DFT results

Within r2SCAN+rVV10, the band of the rock of NH2 bonded to Si (the lower in wavenumber of 2 such; one mode per cell) at the reacting site after the step N-MoF5* + NH3 → N-MoF4(NH2)* + HF (earlier: MoF6 binds at N-H and loses F as HF; one surface proton had also moved) on (0001)-oriented β-Si₃N₄ with 6.0 NH₂ and 6.0 NH surface species per nm² (1.5 nm² surface cell) (remark: not checked against measurements; the product may have lower forms; less sure, as it couples to atoms that were held) is found to have an IR intensity per cell with the field normal to the surface of 0.0 km/mol.
Within rev-vdW-DF2, the band of the antisymmetric C-H stretch of CH3 bonded to Si (4 modes per cell) at the reacting site after the step O-H* + SiMe3Cl → O-SiMe2Cl* + CH4 on hydroxylated α-cristobalite SiO₂(101) (single silanols, 4.9 OH/nm²) (1.6 nm² surface cell) (remark: not checked against measurements; the product may have lower forms) is found to have an IR intensity per cell with the field normal to the surface of 3.7 km/mol.
Within rev-vdW-DF2, the band of the scissor of SiH2 bonded to two Si (one mode per cell) at the reacting site before the step H* + H* → H2(g) (with one atom from each of two neighbouring top atoms that aren't dimerised (SiH-H and GeH-H); each site atom also has an outer H) on hydrogen-terminated Si(001) 2×1 surface (2.4 nm² surface cell) (remark: not checked against measurements) is found to have an IR intensity per cell with the field normal to the surface of 15 km/mol.
Within PBEsol, the band of the bend of SiH bonded to three C (2 modes per cell) at the reacting site before the step Cl* + H* → HCl(g) (at two neighbouring top atoms (Si-Cl and Si-H)) on 4H-SiC(0001) surface with all other sites capped by H (1.0 nm² surface cell) (remark: not checked against measurements; less sure, as it couples to atoms that were held; rough, from few k-points) is found to have an IR intensity per cell summed over both in-plane directions of 670 km/mol.
The band of the rock of GeH2 bonded to two Ge (one mode per cell) at the reacting site before the step H* + H* → H2(g) (with both atoms from the first of two neighbouring top atoms that aren't dimerised (GeH-H and GeH-H); each site atom also has an outer H) on hydrogen-terminated Ge(001) 2×1 surface (2.6 nm² surface cell) was studied in PBEsol (remark: not checked against measurements), where its IR intensity per cell with the field normal to the surface equals 0.0 km/mol.
The band of the bend of OH bonded to two Al (the 4th highest in wavenumber of 4 such; one mode per cell) at the reacting site before the step O-H* + SiMe3Cl → O-SiMe3* + HCl on hydroxylated α-Al₂O₃(0001) (15.3 bridging OH/nm²) (1.4 nm² surface cell) was studied in r2SCAN+rVV10 (remark: not checked against measurements; less sure, as it couples to atoms that were held), where its IR intensity per cell with the field normal to the surface equals 3.6 km/mol.
Within PBEsol, the band of the O-H stretch of OH bonded to two Hf (one mode per cell) at the reacting site after the step O-H* + SiMe3(NMe2) → O-SiMe3* + HNMe2 on hydroxylated monoclinic HfO2(-111), with 2.3 terminal OH and 2.3 bridging OH per nm² (1.3 nm² cell) (remark: not checked against measurements; the product may have lower forms) is found to have an IR intensity per cell with the field normal to the surface of 2.7 km/mol.
Within r2SCAN+rVV10, the band of the skeletal bend at N bonded to two C and two Ru (mixed with the antisymmetric Ru-N stretch of N bonded to two C and two Ru; one mode per cell) at the reacting site after the step Hf(NMe2)4 → Hf(NMe2)3* + NMe2* on bare Ru(0001) (1.0 nm² cell) (remark: not checked against measurements; the product may have lower forms) is found to have an IR intensity per cell with the field normal to the surface of 0.0 km/mol.